DFT results

Q: What does r²SCAN+rVV10 give for TaNb2WTe8 [Imm2]?
A: The density of states within about 0.4 eV of the Fermi level is 0.598 states/eV per atom.

Q: What does DFT-PBEsol give for La2Zr2O7 [Fd-3m] (-1.2% biaxial strain in the (111) plane)?
A: The energy relative to the unstrained cell is 4.163 meV/atom and the mean in-plane stress, positive in tension is -4.013 GPa.